First-principles data

According to GGA-PBEsol, Al6Zn6YGd2 (Fmmm, #69) has a cell volume per atom of 18.0 Å³ per atom.